Formula & Case & Functional & Remark & Thermochemical threshold energy at 0 K [eV] \\
\hline
gas-phase dissociative ionization e⁻ + S(NHMe)(NEtMe) → S(NHMe) + NEtMe⁺ (rearranged) + 2 e⁻ & - & ωB97M-V//ωB97X-D3(BJ) & not checked against measurements & 7.30 \\
gas-phase ion-pair formation e⁻ + AsMe2(NEtMe) → AsMe(NEtMe)⁺ + CH3⁻ + e⁻ & - & CCSD(T)//ωB97X-D3(BJ) & not checked against measurements & 8.77 \\
gas-phase dissociative electron attachment e⁻ + Te(NH2)(NEt2) → Te(NH2) + NEt2⁻ & - & ωB97M-V//ωB97X-D3(BJ) & not checked against measurements & 1.12 \\
process MnH(CO)4(g) + e⁻ → Mn(CO)4(g) + H⁺(g) + 2e⁻ & - & CCSD(T)//ωB97X-D3(BJ) & not checked against measurements; some of this molecule's thresholds have a large triples correction; a ground state's spin is unsure & 16.59 \\
dissociative electron ionisation of isolated Fe(C$_4$H$_6$)(CO) (products: Fe(C$_4$H$_6$), CO⁺, 2 e⁻) & ligand: butadiene & CCSD(T)//ωB97X-D3(BJ) & not checked against measurements; some of this molecule's thresholds have a large triples correction & 15.78 \\
gas-phase dissociative ionization e⁻ + Ti(OMe)4(AsH3) → Ti(OMe)4 + AsH3⁺ + 2 e⁻ & - & r²SCAN-D4//ωB97X-D3(BJ) & not checked against measurements & 9.82 \\
gas-phase dissociative ionization e⁻ + LaCp2(SiH3) → LaCp(SiH3) + Cp⁺ + 2 e⁻ & - & ωB97M-V//ωB97X-D3(BJ) & not checked against measurements & 12.87 \\
gas-phase dissociative ionization e⁻ + W(CO)4(py) → W(CO)3(py)⁺ + CO + 2 e⁻ & py: pyridine & ωB97M-V//ωB97X-D3(BJ) & not checked against measurements; far from the other functionals & 8.27 \\
gas-phase dissociative ionization e⁻ + ScH(NEtMe)2 → Sc(NEtMe)2 + H⁺ + 2 e⁻ & - & ωB97M-V//ωB97X-D3(BJ) & not checked against measurements & 16.69 \\
gas-phase dissociative ionization e⁻ + SeH(OSiMe3) → Se(OSiMe3)⁺ + H + 2 e⁻ & - & CCSD(T)//ωB97X-D3(BJ) & not checked against measurements & 11.08 \\
gas-phase dissociative electron attachment e⁻ + W(vtms)(CO)4 → W(vtms)(CO)3⁻ (rearranged) + CO & vtms: vinyltrimethylsilane & B2GP-PLYP-D3(BJ)//ωB97X-D3(BJ) & not checked against measurements & 0.11 \\
gas-phase dissociative ionization e⁻ + CrCp(CO)2(NO) → CrCp(CO)(NO) + CO⁺ + 2 e⁻ & - & B2GP-PLYP-D3(BJ)//ωB97X-D3(BJ) & not checked against measurements; the double hybrid and the other functionals disagree & 17.86 \\
gas-phase dissociative ionization e⁻ + ZrCp(NMe2)3 → ZrCp(NMe2)2 + NMe2⁺ (rearranged) + 2 e⁻ & - & ωB97M-V//ωB97X-D3(BJ) & not checked against measurements & 9.30 \\
gas-phase dissociative ionization e⁻ + SeH(NHtBu) → SeH + NHtBu⁺ (rearranged) + 2 e⁻ & - & PBE0-D3(BJ)//ωB97X-D3(BJ) & not checked against measurements & 7.14 \\
the gas-phase dissociative ionization e⁻ + GeMe3(NMe2) → GeMe3 + NMe2⁺ (rearranged) + 2 e⁻ & - & r²SCAN-D4//ωB97X-D3(BJ) & not checked against measurements & 8.93 \\
the gas-phase ion-pair formation e⁻ + GeH3(hmds) → GeH2(hmds)⁺ + H⁻ + e⁻ & hmds: bis(trimethylsilyl)amido & r²SCAN-D4//ωB97X-D3(BJ) & not checked against measurements & 8.95 \\
gas-phase dissociative ionization e⁻ + TeCl(NHtBu) → Te(NHtBu) + Cl⁺ + 2 e⁻ & - & r²SCAN-D4//ωB97X-D3(BJ) & not checked against measurements & 15.80 \\
electron-induced ion-pair dissociation of gaseous Ni(CO)$_2$(N$_2$) into N$_2$⁺ and Ni(CO)$_2$⁻ & - & CCSD(T)//ωB97X-D3(BJ) & not checked against measurements; some of this molecule's thresholds have a large triples correction; spin-contaminated & 15.85 \\
gas-phase ion-pair formation e⁻ + VH(vinyl)3 → V(vinyl)3⁺ (rearranged) + H⁻ + e⁻ & - & PBE0-D3(BJ)//ωB97X-D3(BJ) & not checked against measurements & 7.76 \\
gas-phase dissociative ionization e⁻ + S(OH)(OtBu) → S(OH)⁺ + OtBu + 2 e⁻ & - & PBE0-D3(BJ)//ωB97X-D3(BJ) & not checked against measurements & 12.06 \\
gas-phase dissociative electron attachment e⁻ + SbCl2(NHtBu) → SbCl2⁻ + NHtBu & - & B2GP-PLYP-D3(BJ)//ωB97X-D3(BJ) & not checked against measurements; a ground state's spin is unsure & 0.92 \\
the gas-phase ion-pair formation e⁻ + SbH(iPr)2 → SbH(iPr)⁻ + iPr⁺ + e⁻ & - & PBE0-D3(BJ)//ωB97X-D3(BJ) & not checked against measurements & 8.33 \\
gas-phase dissociative ionization e⁻ + RhCp(vtms)(CO) → Rh(vtms)(CO)⁺ (rearranged) + Cp + 2 e⁻ & vtms: vinyltrimethylsilane & ωB97M-V//ωB97X-D3(BJ) & not checked against measurements & 9.89 \\
gas-phase dissociative electron attachment e⁻ + PdCpH → PdH + Cp⁻ & - & ωB97M-V//ωB97X-D3(BJ) & not checked against measurements & 0.13 \\